A surface Hf atom (bonded to 6 O, and to O of the adsorbate; 1.2 Å below the adsorbate-free surface's top heavy atom) beside intact adsorbed RuO4 on bare monoclinic-phase HfO2 (001) substrate (at a coverage of 0.95/nm²) was studied in r2SCAN+rVV10 (remark: the surface is metastable, as it has a lower form; a bond of the surface opens), where its Hf-O bond length (min) equals 1.98 Å, its largest bonded Hf–O distance equals 2.31 Å and its substrate–adsorbate bond distance d(Hf–O) equals 2.14 Å.